crystal; symmetry; case; method; remark; result
Pt5Pd; P4/mmm; -; r2SCAN meta-GGA; -; calculated band gap 0.00 eV
In2Al4As5Bi; P3m1; -2.25% biaxial strain in the (0001) plane; HSE06 hybrid DFT; -; calculated band gap 0.43 eV
PtPd3Ni4; I4/mmm; -; SevenNet-l3i5 (machine-learned potential); -; "Hill-averaged shear modulus GH 65.56 GPa; Young's modulus E in the Hill approximation 175.6 GPa; C11 242.2 GPa; C12 151.9 GPa; C13 158.1 GPa; C33 215.8 GPa"
MgZrO3; P4mm; -; LDA+U; doubtful; direction-averaged hole mass mh (harmonic mean) 1.536 m₀
CrNi2Ga; P4/mmm; -; PBEsol+SOC; -; magnetic moment per atom 0.90 μB per atom
NaLiNb2S4; P-3m1; -; r2SCAN meta-GGA; -; calculated minimum vertical band gap 1.598 eV
CoPtNi2Al4; I4mm; -; HSE06 hybrid DFT; -; calculated band gap 0.00 eV
Cu10AlPt; P-62m; -; vdW-DF-cx; -; average volume per atom 11.9 Å³ per atom
Sb4Ta2O11; P-1; +1.5% biaxial strain in the (001) plane; r2SCAN meta-GGA; doubtful; average electron effective mass 0.99 m₀
InTi4NiSe8; F-43m; on the lattice of InCr4NiSe8; PBEsol+DMFT; -; "highest long-lived on-site d-electron moment in the paramagnetic (PM) phase 0.361 μ_B; largest instantaneous d-shell magnetic moment 1.573 μ_B; quasiparticle mass enhancement 1.409"
HfSn2PtS8; P3m1; biaxial ε∥ = +1.2%, (0001) plane; rev-vdW-DF2; -; "lowest photon energy hν with α ≥ 10 μm⁻¹ 1.712 eV; reflectance (589 nm) 37.97 %; refractive index at 589 nm 3.844; 589 nm extinction coefficient 1.151; refractive index at 193 nm 2.439; 193 nm extinction coefficient 2.195"
Fe5Al3; Cmmm; +1.5% uniaxial deformation along [001]; HISS; doubtful: the cells may be in different spin or electronic states, so their differences needn't come from the stated change; "electronic DOS in a window of about ±0.2 eV centered on the Fermi energy 0.213 states/eV per atom; spin polarisation near the Fermi level 3.98 %; largest atomic spin magnetic moment 2.914 μ_B"
Ti4MnCu3; P4/mmm; -; MACE-MPA-0 (machine-learned potential); -; average volume per atom 14.1 Å³ per atom
Ca2SiTe4; P2/m; -; DFT (PBEsol); -; "electronic DOS in a window of about ±0.4 eV centered on the Fermi energy 0.505 states/eV per atom; energy difference ΔE with respect to the Cmmm ordered configuration 137.0 meV per atom"
HfZrVN2; Cm; lattice parameters set to HfZrTiN2 values; AM05; -; electronic DOS in a window of about ±0.2 eV centered on the Fermi energy 0.431 states/eV per atom
Zr2NbPtS8; Imm2; -; DFT-LDA; -; electronic DOS in a window of about ±0.4 eV centered on the Fermi energy 0.435 states/eV per atom
Ni5GaP; P4/mmm; biaxial ε∥ = -0.8%, (100) plane; HSE12; -; calculated band gap 0.00 eV
V2Sn; I4/mmm; -; mBEEF; -; average volume per atom 15.5 Å³ per atom
BaAg2GeSSe3; Cm; -2.25% uniaxial deformation along [100]; DFT (PBEsol); -; "electronic DOS in a window of about ±0.2 eV centered on the Fermi energy 0.013 states/eV per atom; strain energy per atom 1.116 meV per atom; uniaxial stress σ (positive in tension) -0.610 GPa"
Pd4Ag5; C2/m; -; EAM (force field); -; "Hill-averaged shear modulus GH 38.30 GPa; Young's modulus E in the Hill approximation 105.2 GPa; Poisson's ratio (Hill) 0.373; polycrystalline P-wave velocity 4.096 km/s; transverse acoustic velocity vT in polycrystalline form 1.845 km/s; Debye temperature ΘD from the average sound velocity 246.7 K"
Eu2SiN2O2; P-3m1; external pressure of 2 GPa; TM; -; magnetic moment per atom 1.71 μB per atom
Al4SeS3; P1; on the lattice of Ga4SeS3; DFT-LDA; -; direction-averaged hole mass mh (harmonic mean) 0.465 m₀
LaGaN2; P3121; -; MACE-MPA-0 (machine-learned potential); without LO-TO splitting; ω_max(Γ) 629 cm^-1
Bi2S2ICl; P3m1; -; PET-MAD-S 1.6+D3(BJ) (machine-learned potential); without LO-TO splitting; ω_max(Γ) 264 cm^-1
CoSi2; C2/m; -; OFR2; -; "electronic DOS in a window of about ±0.2 eV centered on the Fermi energy 0.413 states/eV per atom; structural energy difference relative to the I4/mcm form -25.71 meV per atom"
MgFePdPt; Pmma; Pmma order with 75% unlike pairs; TM; doubtful: it includes the strain energy of another functional's geometry; energy difference ΔE with respect to the Pmmm ordered configuration -2.587 meV per atom
C6Cl3F3; C2/c; -; r²SCAN+D3(BJ); doubtful; direction-averaged hole mass mh (harmonic mean) 5.659 m₀
Fe2WCSn; P4/mmm; biaxial ε∥ = +1%, (001) plane; PET-OMat-S (machine-learned potential); -; "strain energy per atom 3.006 meV per atom; mean in-plane normal stress in the tension-positive convention 3.588 GPa"
ordered GeSe0.75Te0.25; Pm; +0.8% uniaxial deformation along [010]; r²SCAN+rVV10; -; average volume per atom 24.9 Å³ per atom
Ti4GaC2O; P-6m2; -; LDA+U; -; electronic DOS in a window of about ±0.2 eV centered on the Fermi energy 0.365 states/eV per atom
ordered ScSe0.2S0.8; Immm; -0.5% uniaxial deformation along [100]; DFT (PBEsol); -; "electronic DOS in a window of about ±0.2 eV centered on the Fermi energy 0.530 states/eV per atom; strain energy per atom 0.159 meV per atom; uniaxial stress σ (positive in tension) -0.521 GPa"
Rh2Co3; I4/mmm; -; r2SCAN meta-GGA; -; calculated band gap 0.00 eV